{"compound": "decomposition of adsorbed SiHN(C(CH3)(NCH3))(CH3) to adsorbed N,N'-dimethylacetamidinate and adsorbed SiH over the Ni/Si-terminated (111) surface of NiSi", "system": "Me-amd: N,N'-dimethylacetamidinate", "method": "RPBE//rev-vdW-DF2", "remark": "the surface itself rearranges; the saddle has no imaginary mode on a rigid slab; the top lies below the separated reactants or products", "activation energy (Ea) relative to the adsorbed reactant state [eV]": -0.04}
{"compound": "Ba-doped m-Hf0.5Zr0.5O2 (P21/c), 3.12 cat% Ba, with 1.56% compensating O vacancies", "system": "film constrained in plane to the (111) net of the polar phase, biaxially strained by +1%, own lowest-energy orientation, alloy modeled by one Zr16Hf15BaO63 SQS", "method": "HSE06 on r²SCAN+rVV10 geometries", "remark": "not checked against measurements", "calculated band-gap energy (counting any defect levels) [eV]": 5.36}
{"compound": "BaPb3-type yttrium trialuminide", "system": "r2SCAN-optimized geometry", "method": "r²SCAN with spin–orbit coupling", "vF (Fermi-surface average) [×10⁵ m/s]": 6.76}
{"compound": "zinc oxide", "system": "Cu interstitial migration, path: the lowest for long-range travel within one plane, charge +1", "method": "DFT (r2SCAN)", "remark": "a rival form or path lies close; not checked against measurements", "migration energy Em at ΔV/V0 = -1.5% (hydrostatic) [eV]": 0.434, "migration energy Em at ΔV/V0 = +1.5% (hydrostatic) [eV]": 0.507, "hopping barrier for (001) biaxial strain of -2% [eV]": 0.472, "hopping barrier for (001) biaxial strain of +2% [eV]": 0.498, "activation energy for migration in the most favorable orientation, uniaxially stressed along [100] to -1% strain [eV]": 0.472, "activation energy for migration in the most favorable orientation, uniaxially stressed along [100] to +1% strain [eV]": 0.467}
{"compound": "TaCl5·CH3CH(CH3)OH adduct preceding gas-phase protolysis to Ta(CH3CH(CH3)O)Cl4 and HCl", "system": "in the singlet electronic state", "method": "PW6B95-D3(BJ)//ωB97X-D3(BJ)", "remark": "not checked against measurements", "relative enthalpy ΔH at 298 K (isolated reactants taken as zero) [kJ mol⁻¹]": -94.1}
{"compound": "H/Si(110) surface, H-covered everywhere but the reaction site", "system": "reaction SiH2Cl* → SiH* + HCl(g) (elimination from an adsorbed fragment; the group's Cl leaves with one of its own H atoms) at two bonded surface atoms (Si-SiH2Cl and Si-H), lateral cell area of 1.25 nm²", "method": "transition-state theory on rev-vdW-DF2//r²SCAN+rVV10", "remark": "not checked against measurements; the products lie above the transition state", "log10 of k in 1/s for the activated step at a temperature of 400 °C": -4.6, "log10 of k in 1/s for the activated step at a temperature of 600 °C": -0.4, "log10 of k in 1/s for the activated step at a temperature of 800 °C": 2.2, "log10 of k in 1/s for the activated step at a temperature of 1000 °C": 4.0}
{"compound": "amorphous SiO2 with 4.1×10¹⁴ OH/cm²", "system": "tetrakis(dimethylamido)hafnium adsorbed on a full inhibitor layer of butyl(dimethylamino)dimethylsilane (bound by SiMe2(nBu)(NMe2) + H* → SiC6H15* + C2H7N; 2.1 per nm²), slab cell with a surface area of 1.45 nm²", "method": "rev-vdW-DF2//r²SCAN+rVV10", "remark": "not checked against measurements; one patch of a glass that a learned potential made; the slab has a lower form", "molecular adsorption energy, E(surface + molecule) − E(surface) − E(molecule) [eV]": -0.79}
{"compound": "Heusler Ni2TaAl", "system": "r2SCAN-optimized geometry", "method": "LAK + Boltzmann transport with a constant mean free path", "remark": "the same calculation in r2SCAN missed its lab check; the lattice has imaginary phonons at 295 K in one or more functionals", "effective carrier density derived from the magnitude of the averaged Hall coefficient at 295 K [×10²² cm⁻³]": 2.19, "Hall mobility per nm of mean free path at 295 K [cm² V⁻¹ s⁻¹]": 2.35}
{"compound": "amorphous In-Ga-Zn oxide (In:Ga:Zn = 1:2:1)", "system": "O atom (bonded to 3 In and 1 Ga; 2.60 Å from the defect) at an O vacancy holding two H (charge 0; as two H on metals; the missing O was bonded to 3 In; nearest metals In at 2.1 Å, In at 2.1 Å, In at 2.1 Å, Ga at 3.2 Å and Zn at 3.7 Å)", "method": "DFT (r2SCAN)", "remark": "not checked against measurements; a learned potential made the glass; with the core hole its sign may differ", "initial-state O 1s core-level binding energy shift relative to the O average in the defect-free film [eV]": 0.48, "initial-state contribution to the O 1s binding energy shift, referenced to the same atom with no defect present [eV]": 0.32}
{"compound": "the asymmetric 35.4° grain boundary (1 -4 1)/(-11 -4 5) (Σ27) in fluorite AuAl2", "method": "DFT (r2SCAN)", "radius of the largest empty sphere, measured to the nearest nucleus [angstrom]": 2.60}
{"compound": "Ta(110) + 0.8 F nm⁻² (terrace)", "system": "etch step *TaOF2 + *F → TaOF3(g) (the Ta is an adatom, and takes F from the terrace), A = 1.23 nm² per surface cell", "method": "RPBE//r²SCAN+rVV10", "remark": "not checked against measurements; its electronic state is in doubt", "net reaction energy after product desorption [eV]": 1.90, "surface reaction energy before product desorption [eV]": 0.32, "energy of the desorbed gaseous product relative to its adsorbed state [eV]": 1.58}
{"compound": "the gas-phase dissociative electron attachment e⁻ + BCl2(SMe) → BCl(SMe)⁻ + Cl", "method": "ωB97M-V//ωB97X-D3(BJ)", "remark": "not checked against measurements", "thermochemical threshold at 0 K [eV]": 3.99}
{"compound": "clean Ge(100)-p(2×2) with buckled dimers", "system": "surface Ge atom (bonded to 3 Ge, and to O of the adsorbate; 0.6 Å below the adsorbate-free surface's top heavy atom) beside intact adsorbed HCOOH, areal coverage of 0.78 per square nanometer", "method": "r²SCAN+rVV10", "smallest bonded Ge–Ge distance [angstrom]": 2.47, "longest Ge–Ge bond [angstrom]": 2.57, "Ge–O(ads) bond length [angstrom]": 2.09}
{"compound": "the reaction BOC(CH3)(CHC(CH3)(O))* → acac* + B* on Ru(0001)", "system": "acac: acetylacetonate", "method": "optB88-vdW//rev-vdW-DF2", "remark": "not checked against measurements", "reaction energy at infinite separation of the adsorbed species [eV]": 0.46}
{"compound": "HfCp(NMe2)3 adsorbed on TiN(111), with a full layer of O in the places of the next N, and H on one O in three", "system": "coverage 0.62 per nm², reacted: HfC11H24N3 (with H from the surface, unbound)", "method": "r²SCAN+rVV10", "remark": "not checked against measurements; an idealized termination; other products may be lower", "reactive chemisorption energy, gas-phase reference (negative = exothermic) [eV]": -1.85}
{"compound": "bare Mo(110)", "system": "Cl atom (in Cl3Ta; bonded to Ta, and to 2 Mo of the surface) of reacted TaCl5 (split into Cl3Ta (on Mo) and 2 × Cl (on Mo)), coverage 0.89 per nm²", "method": "RPBE ΔSCF on r²SCAN+rVV10 geometries", "remark": "not checked against measurements; other products may be lower", "Cl 2p3/2 CLS w.r.t. site-averaged Ta-bound Cl in TaCl5(g) (adsorbate-free surface WF added) [eV]": -1.90}
{"compound": "the aqueous cleavage of the Ge-H bond of GeH(GeH3)2-H (a cluster model of germanium) by HF", "system": "no further explicit waters, etchant at 1 mol/L, direct path with no adduct", "method": "ωB97M-V/C-PCM//B3LYP-D4", "remark": "this method missed its lab check", "relative Gibbs energy of the pre-reactive complex (25 °C, separated reactants as zero) [kJ mol⁻¹]": 30.6, "Gibbs energy of the activated complex minus that of the isolated reactants at 25 °C (Ge–F formation and Ge–H rupture with transfer of hydrogen) [kJ mol⁻¹]": 183.3, "G(product complex) − G(separated reactants) at 25 °C [kJ mol⁻¹]": -10.7}
{"compound": "gallium arsenide", "system": "Cr-for-Ga substitution (Cr_{Ga}), Δμi = 0 for all elements, relative to the elemental phases", "method": "hybrid DFT (HSE06)", "remark": "a hybrid suits this metal reservoir poorly; not checked against measurements", "ΔHf (EF = E_VBM + Eg/2) [eV]": 1.50, "thermodynamically stable charge state at EF = E_VBM + Eg/2 [e]": -1, "formation energy E_f of the defect with charge +1 for a Fermi level at the top of the valence band [eV]": 1.47, "formation energy E_f of the defect with charge 0 for a Fermi level at the top of the valence band [eV]": 1.55, "formation energy E_f of the defect with charge -1 for a Fermi level at the top of the valence band [eV]": 2.18}
{"compound": "amorphous In-Ga-Zn oxide (In:Ga:Zn = 10:1:1)", "system": "O atom (neighbours Ga at 1.81 Å (which has 3 O), In at 2.11 Å (6 O), In at 2.15 Å (6 O); 3.21 Å from the defect) at an O vacancy (charge +1; the missing O was bonded to 2 In and 1 Ga; nearest metals Ga at 2.0 Å, In at 2.3 Å, In at 2.7 Å, Zn at 3.6 Å and Ga at 3.8 Å)", "method": "LAK on r²SCAN geometries", "remark": "not checked against measurements; a learned potential made the glass; this form is never the stable one in HSE06", "isotropic component of the ¹⁷O hyperfine tensor [MHz]": -57.6, "¹⁷O hyperfine principal value (smallest in magnitude) [MHz]": -44.9, "intermediate-magnitude principal value of the ¹⁷O hyperfine tensor [MHz]": -45.4, "¹⁷O hyperfine tensor eigenvalue of greatest magnitude [MHz]": -82.4}
{"compound": "freestanding ZrO2 membrane with (011) faces and 8 cation layers, derived from the polar oIII polymorph (Pca2_1)", "system": "polar c axis, OH⁻ groups added to the positive face and H⁺ ions to the negative face, 2 of each per 38 Å² surface cell", "method": "r²SCAN+rVV10", "remark": "not checked against measurements", "average bond length d_avg in cation layer 7 counted from the face on the positive side of the polarization [angstrom]": 2.141, "average bond length d_avg in cation layer 8 counted from the face on the positive side of the polarization [angstrom]": 2.074}
{"compound": "amorphous ternary oxide containing indium and zinc in a mole ratio of 1 to 3", "system": "14 O atoms (those within 4 Å of the defect) at an O vacancy holding one H (charge +1; as H on metal; the missing O was bonded to 1 In and 3 Zn; nearest metals Zn at 1.9 Å, Zn at 2.0 Å, In at 2.3 Å, Zn at 2.4 Å and Zn at 3.1 Å)", "method": "DFT (r2SCAN)", "remark": "not checked against measurements; a learned potential made the glass; without the cell's charged background, about 0.2 eV higher per unit of positive charge", "average initial-state O 1s core-level binding energy shift relative to the same atoms in the defect-free structure [eV]": 0.15}
{"compound": "the reaction NHNH* → NHN* + H* on Ir(111)", "method": "rev-vdW-DF2", "N-H bond length in the transition state (breaking bond) [angstrom]": 1.34, "imaginary frequency of the transition state (magnitude, rigid slab) [cm^-1]": 1093, "net Bader charge of the adsorbate at the transition state [e]": -0.31, "zero-point energy contribution to the forward activation barrier [eV]": -0.18}
{"compound": "Ga-doped tetragonal (P42/nmc) Hf0.5Zr0.5O2 with Ga on 6.25% of cation sites and compensating vacancies on 1.56% of O sites", "system": "film constrained in plane to the (111) net of the polar phase, biaxially strained by -3%, own lowest-energy orientation, alloy modeled by one Hf15Zr15Ga2O63 SQS", "method": "r²SCAN+rVV10", "remark": "the tetragonal cell is distorted, and is tetragonal only on average", "effective CN of O": 3.2, "average bond distance of O to its bonded neighbors [angstrom]": 2.111}
{"compound": "aqueous cleavage of the Sn-O bond of Sn(OH)3-OGa(OH)2(H2O) (a cluster model of an oxide of In, Ga, Zn or Sn, such as IGZO or ITO) by OH⁻", "system": "3 extra explicit H2O, [etchant] = 1 M, hydrolysis pathway", "method": "ωB97M-V/SMD//B3LYP-D4", "remark": "this method missed its lab check; the change with temperature is unreliable; the metal has fewer neighbors than in many solids, so may react far more easily than its film; the metal may hold too few waters; ωB97M-V's barriers on metals are below measured ones; forms with a further bridge, which can be much lower, were left out", "Gibbs free energy barrier at 80 °C (largest rise from the reactants or any preceding minimum) [kJ mol⁻¹]": 47.1, "log10 k (Eyring, per bond, k in s⁻¹, 80 °C, 1 M etchant)": 5.9}
{"compound": "bare (110) face of tungsten", "system": "reaction MoCl5 → MoCl4* + Cl* at a full inhibitor layer of acetic acid (bound by AcOH → C2H3O2* + ½ H2; 7.4 per nm²), less one molecule per cell,, slab cell with a surface area of 1.48 nm²", "method": "optB88-vdW//r²SCAN+rVV10", "remark": "not checked against measurements; the adsorbed precursor is ionized, so this holds only at about one per cell; the inhibitors move aside, over an unknown barrier", "activation energy Ea referenced to the adsorbed state [eV]": 1.32}
{"compound": "Al(N(CH3)2)2(dmap) adsorbed on Al/Ni-terminated NiAl(110)", "system": "dmap: 1-dimethylamino-2-propoxide", "method": "rev-vdW-DF2", "nearest surface Ni distance from adsorbate Al [angstrom]": 2.36, "shortest Al_ads–Al_surf distance [angstrom]": 2.88, "nearest surface Al distance from adsorbate N [angstrom]": 2.07, "d_max(C-C) within the adsorbate [angstrom]": 1.54, "Al–O bond distance in the adsorbate [angstrom]": 1.75, "C–O bond distance in the adsorbate [angstrom]": 1.41}
{"compound": "cubic indium phosphide", "space_group": "F-43m", "system": "Si_In at the P core of the 90° Shockley partial dislocation, Burgers vector 1/6⟨112⟩, line along ⟨110⟩, glide plane (111), core structure: glide set, with the double-period reconstruction, one defect per 16.7 Å of line", "method": "DFT (r2SCAN)", "remark": "not checked against measurements; includes the potential of a charged line, which depends on the cell", "charge transition level ε(+1/-1) at the dislocation core, relative to the bulk VBM [eV]": 0.75}
{"compound": "tetragonal Al3Hf", "space_group": "I4/mmm", "system": "Cl in an interstitial position (Cl_{i}), TiAl3 prototype, Pearson symbol tI8", "method": "RPBE", "remark": "not checked against measurements; a host atom left its site as it relaxed; may not be converged with the cell's size", "ΔEf relative to the most stable Cl site (Al-rich limit set by E_f = 0 for a native defect) [eV]": 1.75, "ΔEf relative to the most stable Cl site (Hf-rich limit set by E_f = 0 for a native defect) [eV]": 1.81, "relative formation energy of Cl (most stable site = 0) at chemical potentials midway between the two limits [eV]": 1.45}
{"compound": "an O vacancy with added F near the interface of amorphous Al2O3 on amorphous In3GaZn2O8", "system": "0.4 Å into the amorphous Al2O3 from interface 2", "method": "HISS", "remark": "one site in one model; a nearby site is lower; a lower state of another sort isn't counted; includes a wider rearrangement of the stack; a lower structure may be missing; not checked against measurements", "passivation reaction energy referenced to F2 molecules, with the Fermi level at mid-gap of amorphous In3GaZn2O8 (negative = exothermic) [eV]": -3.60, "energy of reaction for passivation from HF with 1/2 H2 given off, Fermi energy at midgap of amorphous In3GaZn2O8 (negative = exothermic) [eV]": -0.56}
{"compound": "amorphous In-Ga-Zn-O (In:Ga:Zn = 3:1:2)", "system": "O atom (bonded to 2 In and 2 Zn; 3.14 Å from the defect) at interstitial H (charge +1; as a hydroxyl; nearest metals In at 2.4 Å, In at 2.6 Å, In at 2.8 Å, In at 2.9 Å and In at 3.4 Å)", "method": "LAK on r²SCAN geometries", "remark": "such values missed their lab check; a learned potential made the glass", "oxygen-17 quadrupolar coupling C_Q [MHz]": -2.58}
{"compound": "a-SiN:H with 20 at.% H (Si44N62H26 model)", "system": "reaction Si-H + HBr → Si-Br + H2 of one molecule with one Si-H bond, at one 1.47 Å bond picked for a low transition state, with the attacked Si bonded to 1 H and 3 N, and the leaving H to 1 Si, before the molecule comes", "method": "r²SCAN+rVV10", "remark": "the glass is a bond-switching model", "Bader charge on the attacked Si atom [e]": 2.96, "q_Bader(leaving H) [e]": -0.66}
{"compound": "gaseous GeBr3I⁺", "system": "doublet, cation of: tribromoiodogermane", "method": "ωB97X-D3(BJ)", "min. Ge-Br distance (centre to ligand) [angstrom]": 2.215, "maximum centre-to-ligand Ge–Br distance [angstrom]": 2.302, "r(Ge-I) [angstrom]": 2.540, "minimum Br-Ge-Br angle [°]": 114, "widest Br–Ge–Br angle [°]": 118, "smallest ∠(Br–Ge–I) [°]": 79}